Simulation summary

r²SCAN gives the V_C⁰ defect (site 3 of 6) in Nb2W3MoC6 (Pmm2, #25) (48-atom cell) a density of states within about 0.4 eV of the Fermi level of 0.411 states/eV per atom.
optB88-vdW gives TaNbC2 (P-1, #2) a density of states within about 0.4 eV of the Fermi level of 0.346 states/eV per atom.
HSE predicts that MnCoSi2 (C2/m, #12) has a density of states within about 0.4 eV of the Fermi level of 0.156 states/eV per atom, a shear modulus (Hill average) of 112.5 GPa, a Young's modulus (Hill average) of 295.3 GPa, a Poisson's ratio (Hill average) of 0.312, a longitudinal speed of sound in a polycrystal of 7.702 km/s and a transverse speed of sound in a polycrystal of 4.024 km/s.
HSE predicts that Y substituting for La (12-fold site) in MgLaSn2 (I-42m) (1 in 8) has a density of states within about 0.4 eV of the Fermi level of 0.220 states/eV per atom.
DFT-LDA gives Ni6TiSi3Ge (Amm2) a density of states within about 0.4 eV of the Fermi level of 0.558 states/eV per atom.
r²SCAN+rVV10 gives a neutral Fe vacancy (site 3 of 4) in rhombohedral Y2Fe17N3 (R-3m) (44-atom cell) a density of states within about 0.4 eV of the Fermi level of 0.518 states/eV per atom, a spin polarisation near the Fermi level of -25.59 %, a net spin moment of the cell of 86.24 μB and a largest spin moment on one atom of 3.019 μB.
r²SCAN+D3(BJ)-ATM predicts that the V_Zr⁰ defect (site 2 of 2) in Zr3TiN4 (P-1, #2) (32-atom cell) has a density of states within about 0.4 eV of the Fermi level of 0.300 states/eV per atom.
r²SCAN predicts that the V_Pd⁰ defect (site 2 of 4) in HfPd9Bi2 (P4/mmm, #123) (24-atom cell) has a density of states within about 0.4 eV of the Fermi level of 0.449 states/eV per atom.
AM05 gives a neutral Yb vacancy in YbCu4In (F-43m) (24-atom cell) (remark: doubtful) a density of states within about 0.4 eV of the Fermi level of 0.488 states/eV per atom.
DFT-LDA gives O substituting for N in W2NCl8 (P-1) (1 in 4) a density of states within about 0.4 eV of the Fermi level of 0.650 states/eV per atom.
rev-vdW-DF2 predicts that ZrTi4VN6 (P1, #1) has a density of states within about 0.4 eV of the Fermi level of 0.460 states/eV per atom.
HSEsol predicts that the V_Y⁰ defect in Y6In2O (Fm-3m, #225) (36-atom cell) has a density of states within about 0.4 eV of the Fermi level of 0.754 states/eV per atom.
r²SCAN gives Ti3InO (Cmcm, #63) a density of states within about 0.4 eV of the Fermi level of 0.600 states/eV per atom.
HSE predicts that Co substituting for Ni in Y2NiAl4Si2 (C2/m) (1 in 4) has a density of states within about 0.4 eV of the Fermi level of 0.257 states/eV per atom.
HSE gives the Li_Cd defect in CdSnAsSb (R3m, #160) (1 in 7) a density of states within about 0.4 eV of the Fermi level of 0.186 states/eV per atom.
GGA-PBEsol gives Hf8Ni4AsP3 (Cm, #8) a density of states within about 0.4 eV of the Fermi level of 0.650 states/eV per atom and an energy of mixing from Hf2NiP and Hf2NiAs in the P21/m structure of 2.264 meV/atom.
GGA-PBEsol predicts that B2 PdIn has a density of states within about 0.4 eV of the Fermi level of 0.366 states/eV per atom.
GGA-PBEsol predicts that the C_i⁰ defect in Co2PtNi (P4/mmm, #123) (32-atom cell) has a density of states within about 0.4 eV of the Fermi level of 1.168 states/eV per atom, a spin polarisation near the Fermi level of -55.55 %, a net spin moment of the cell of 34.13 μB and a largest spin moment on one atom of 1.754 μB.
GGA-PBEsol gives Ta substituting for Y in Y2Pd4InGe3 (C222) (1 in 6) a density of states within about 0.4 eV of the Fermi level of 0.536 states/eV per atom.
r²SCAN+rVV10+SOC predicts that the V_Mo⁰ defect in Ta3W4Mo2 (P-3m1, #164) (36-atom cell) has a density of states within about 0.4 eV of the Fermi level of 0.599 states/eV per atom.
r²SCAN gives the Ti_Si defect in Cr3Si-type Mo3Si (1 in 8) a density of states within about 0.4 eV of the Fermi level of 0.497 states/eV per atom.
HISS predicts that the V_Au⁰ defect (site 5 of 7) in MnAu14Ge (Amm2, #38) (32-atom cell) has a density of states within about 0.4 eV of the Fermi level of 0.270 states/eV per atom, a spin polarisation near the Fermi level of -2.27 % and a largest spin moment on one atom of 4.613 μB.
optB88-vdW predicts that the Sn_Al defect in Pd3Al (I4/mcm, #140) (1 in 8) has a density of states within about 0.4 eV of the Fermi level of 0.543 states/eV per atom.
GGA-PBEsol gives the Ga_Al defect in YRu3AlSn (P-6m2, #187) (1 in 6) a density of states within about 0.4 eV of the Fermi level of 1.147 states/eV per atom.